First-principles data

Within r²SCAN, MgAu4P2 (P42/mnm) is found to have a volume of 18.7 Å³ per atom.
Within GFN1-xTB (tight binding), Si3Ge4 (C2/m) (at 2 GPa) is found to have a volume of 22.8 Å³ per atom.
Within r²SCAN, HgBeGe2As4 (Aem2, No. 39) is found to have a volume of 22.6 Å³ per atom.
Within PET-OMat-S (machine-learned potential), Pt2Si3 (P63/mmc, No. 194) (+1% strain applied along the [11-20] axis) is found to have a volume of 16.3 Å³ per atom.
Within rev-vdW-DF2, Re2SSeTe2 (P3m1) is found to have a volume of 21.8 Å³ per atom.
Al4V (I4/m, No. 87) was studied in r²SCAN, where its volume equals 14.9 Å³ per atom.
CoRu7Nb2 (P3m1, No. 156) was studied in PBEsol, where its volume equals 13.9 Å³ per atom.
Within EAM (force field), AlPd8 (I4/mmm, No. 139) (at p = 3 GPa) is found to have a volume of 14.7 Å³ per atom.